DFT results

(001) Te<sub>3</sub>Zr surface in P2<sub>1</sub>/m
functional: r2SCAN+D4
work function: 4.97 eV

(100) orthorhombic BiFeO<sub>3</sub> surface
functional: band alignment (HSE06, as a correction to r2SCAN+U+rVV10)
remark: about 0.4 eV more on a face of like energy
barrier for electrons from CdTe by HSE06 at the most stable face: 0.71 eV

Hg2NpO4 in C2/m
functional: harmonic phonons (r2SCAN+U+rVV10, with PBEsol+U's Born charges)
lowest optical phonon at Γ (negative if imaginary) by r2SCAN+U: 43 cm⁻¹
highest phonon at Γ without the LO shift by r2SCAN+U: 646 cm⁻¹
lowest phonon among the waves that double the cell (negative if imaginary) by r2SCAN+U: -203 cm⁻¹
most imaginary phonon (negative, or 0 if there is none) by r2SCAN+U: -203 cm⁻¹
top of the phonon spectrum by r2SCAN+U: 802 cm⁻¹

stannite Cu<sub>2</sub>GeHgTe<sub>4</sub> in I-42m
functional: r2SCAN+rVV10
share of the equilibrium shape on {001}: 9.7 %

Cd<sub>2</sub>MgSe<sub>3</sub> in Imm2
functional: HSE06
computed band gap: 2.16 eV

NbW4 in R-3m, (01-18) surface
functional: r2SCAN
work function: 4.36 eV

ScTeI in Pmmn
functional: rev-vdW-DF2
net magnetic moment: 0.00 μB/atom

K2Ag2SnSe4 in P2/c, neutral Ag vacancy, Ag-rich
functional: r2SCAN+rVV10
formation energy: 1.02 eV

(11-20) Bi<sub>6</sub>NpO<sub>12</sub> surface in R-3
functional: r2SCAN
adsorption energy of NH3 on a metal or metalloid ion: -0.46 eV

KTe<sub>2</sub>Y in R-3m
functional: r2SCAN+rVV10
volume: 35.0 Å³/atom

(20-1) FeSc<sub>2</sub>Si<sub>2</sub> surface in C2/m, spin-unpolarized
functional: PBEsol
work function: 3.20 eV

MoSi in P4/nmm, (001) surface
functional: PBEsol
work function: 4.28 eV

SrCeIr$_4$Ge$_4$ in P4/mmm, no. 123, (001) face
functional: r2SCAN
surface energy: 1.02 J/m2

(113) NiSc<sub>2</sub>Si<sub>3</sub> surface in Fmmm, spin-unpolarized
functional: r2SCAN
work function: 4.18 eV

ILa<sub>2</sub>Ni<sub>2</sub> in C2/m, spin-unpolarized
functional: r2SCAN+rVV10
formation energy: -0.77 eV/atom

(010) NiSr<sub>3</sub>Zn<sub>2</sub> surface in Pnma, spin-unpolarized
functional: r2SCAN+rVV10
surface energy: 0.66 J/m2

Au<sub>5</sub>InSr in I-4m2
functional: r2SCAN
shear modulus: 20 GPa
Young's modulus: 58 GPa

AuBa<sub>3</sub>In in Pnma
functional: r2SCAN
bulk modulus: 21 GPa

CCdV<sub>2</sub> in P6<sub>3</sub>/mmc
functional: r2SCAN
bulk modulus: 135 GPa

spinel ZnGa2O4 in Fd-3m
functional: r2SCAN
electron mass in the lightest direction: 0.27 mₑ
electron mass in the heaviest direction: 0.27 mₑ
electrons' distance to the next band at their edge: 3.60 eV
electrons' least distance to the next band, among the states near their edge: 3.52 eV
distance from the electrons' edge to the other spin's: 0.00 eV
hole mass in the lightest direction: 2.07 mₑ

BaOs<sub>4</sub>Sb<sub>12</sub> skutterudite, spin-unpolarized
functional: r2SCAN
volume: 24.4 Å³/atom

As<sub>3</sub>CaFe<sub>4</sub> in Pnma
functional: r2SCAN
shear modulus: 40 GPa
Young's modulus: 102 GPa

Au<sub>3</sub>Ca<sub>3</sub>In in Pnma
functional: r2SCAN
volume: 24.4 Å³/atom

Hf<sub>16</sub>N<sub>16</sub>PdSc<sub>7</sub> in Fmmm
functional: PBEsol
volume: 13.7 Å³/atom